According to rev-vdW-DF2, the reaction AlH3(N(CH3)3)* → AlH2(N(CH3)3)* + H* on Mo(110) precovered with 2.3 acac per nm² (1.75 nm² cell, acac: acetylacetonate) (remark: this method missed its lab check on clean surfaces' barriers; it may split as it lands; the layer has a lower arrangement that the search missed) has a forward activation barrier from the adsorbed reactant of 0.07 eV.
At the harmonic transition-state theory on r2SCAN+rVV10//rev-vdW-DF2 level, the reaction Cu(P(CH3)3)(Cp)* + H* → Cu(P(CH3)3)* + CpH* on Al/Cu-terminated η2-CuAl(001) (axes b < c < a) (remark: the same calculation in rev-vdW-DF2 missed its lab check on barriers; the saddle is only one stage's, and another may be higher; DFT didn't follow the whole path) shows a log10 of the forward rate constant in site⁻¹ s⁻¹ at 200 °C and unit coverages of 5.5, a log10 of the forward rate constant in site⁻¹ s⁻¹ at 300 °C and unit coverages of 6.7, a log10 of the forward rate constant in site⁻¹ s⁻¹ at 400 °C and unit coverages of 7.6 and a log10 of the site-normalized backward rate constant in s⁻¹ at unit coverages, 300 °C of 0.2.
At the r2SCAN ΔSCF level, an O atom (neighbours Ga at 1.86 Å (which has 4 O), Zn at 1.96 Å (2 O), Zn at 1.98 Å (5 O); 3.47 Å from the defect) at an O vacancy holding one H (charge -1; as H on metal; the missing O was bonded to 2 Ga and 1 Zn; nearest metals Ga at 1.4 Å, Zn at 1.8 Å, Ga at 2.2 Å, Ga at 3.1 Å and Ga at 3.2 Å) in amorphous Ga-Zn-O with Ga:Zn = 2:1 (remark: not checked against measurements; a learned potential made the glass; metals trap two of the electrons; without the cell's charged background, about 0.2 eV higher per unit of positive charge) shows an O 1s core-level binding energy shift relative to the O average in the defect-free film of -0.56 eV.
At the rev-vdW-DF2 level, a 4-layer stack of MoSi2N4 in AbBcBbA BcCaCcB CaAbAaC BcCaCcB stacking (sites lettered from the bottom, anions in capitals) (remark: not checked against measurements; this method probably binds layers somewhat too strongly) shows an interlayer adhesion energy per interface of 22.92 meV/Å^2.
According to PBEsol on HSE06 geometries, the Cr_i defect in zinc-blende SiGe (an ordered alloy, charge +1, spin 5/2, about Td symmetry, nucleus: Ge with 4 Si at 2.40 to 2.46 Å and 1 Cr at 2.82 Å, 2.82 Å from the atom with the most spin, mean of 6 alike) has a spin-up minus spin-down electron count in the atom's Voronoi cell of 0.062 electrons.
At the HSE06-D3(BJ)//r2SCAN+rVV10 level, the reaction AlMe2Cl → AlMeCl* + Me* (dissociative adsorption) on bare monoclinic HfO2(-111) (1.31 nm² cell) (remark: other bonds change too) shows a calculated E_LUMO − E_HOMO of the thin slab in the TS configuration (surface states counted) of 4.59 eV and a calculated energy gap of the thin slab including surface states with the products bound to the surface of 4.25 eV.
At the rev-vdW-DF2 level, IrF6 on F/Ir(211) at an F precoverage of 11.0 atoms/nm² (1.09 nm² cell) (remark: the layer rearranges into a higher form than its reference, and a lower one may exist) shows a shortest adsorbate-to-substrate F–Ir bond distance of 2.10 Å and a r_max(Ir–F), adsorbate-internal bonds of 2.00 Å.
According to optB88-vdW on rev-vdW-DF2 geometries, an ordered monolayer of the carboxylic acid C7H5F9O2 (R-COOH → RCOO* + ½ H2, R = 1H,1H,2H,2H-perfluorohexyl) on bare TiN(100) surface (remark: this kind of calculation missed its lab check) has a surface coverage that minimizes the energy per molecule (out of 2.8, 3.2 and 3.74) of 3.74 molecules/nm².
According to HSE06, Mg_Si-Si_N in β-Si3N4 (P63/m) (charge -2, spin 1/2, on the N site with 3 Si at a mean 1.74 Å, about Cs symmetry, nucleus: Si with 4 N at 1.69 to 1.74 Å, 4.14 Å from the atom with the most spin, mean of 2 alike) (remark: the isotropic part lacks core polarization) has an eigenvalue of A(²⁹Si) closest to zero of -20.8 MHz, a ²⁹Si principal hyperfine coupling constant (intermediate in magnitude) of -20.9 MHz and a ²⁹Si A-tensor eigenvalue of greatest magnitude of -26.2 MHz.
According to rev-vdW-DF2, SiCl4 adsorbed on Si-terminated PtSi(011) (axes b < a < c) precovered with 3.8 CH2CHCH2 per nm² (1.58 nm² cell) (remark: this method missed its lab check on clean surfaces) has an adsorption energy, with more negative values meaning stronger binding of -0.49 eV and a weakening of adsorption relative to the clean surface (positive if weaker) of -0.10 eV.
At the transition-state theory with Eckart tunneling on PBE0-D3(BJ)//ωB97X-D3(BJ) (ωB97X-V for some structures) level, the gas-phase formation of WH2(O)Cl2 and AlH2Cl from WH(O)Cl3 and AlH3 via ligand exchange (remark: not checked against measurements; overstated, as the saddle lies below the reactants) shows a log10 of the high-pressure-limit rate constant (cm³ molecule⁻¹ s⁻¹) at 100 °C of -11.5, a log10 of the high-pressure-limit rate constant (cm³ molecule⁻¹ s⁻¹) at 200 °C of -11.8, a log10 of the high-pressure-limit rate constant (cm³ molecule⁻¹ s⁻¹) at 300 °C of -11.9 and a log10 of the high-pressure-limit rate constant (cm³ molecule⁻¹ s⁻¹) at 400 °C of -12.0.
At the harmonic transition-state theory on optB88-vdW//rev-vdW-DF2 level, the elementary reaction cyclo[CH(SiI3)CHCHCHCH]_ads → cyclo[CH(SiI2)CHCHCHCH]_ads + I_ads over Si/Ti-terminated C54-type TiSi2(131) (axis setting a < b < c) (remark: the same calculation in rev-vdW-DF2 missed its lab check on barriers; close to its periodic image, so may depend on the cell's size; it probably has a faster way to split) shows a base-10 logarithm of the forward reaction rate constant in s⁻¹ at 200 °C of 12.1, a base-10 logarithm of the forward reaction rate constant in s⁻¹ at 300 °C of 12.1, a base-10 logarithm of the forward reaction rate constant in s⁻¹ at 400 °C of 12.1, a log10 of the site-normalized backward rate constant in s⁻¹ at unit coverages, 300 °C of -6.4 and a log10 of the reaction probability per incident gas molecule at 300 °C of 0.0.